Task: estimate the r2SCAN+D3(BJ)-ATM+SOC result for monoclinic LaBS3 (space group C2/m).
Answer: volume 19.3 Å³ per atom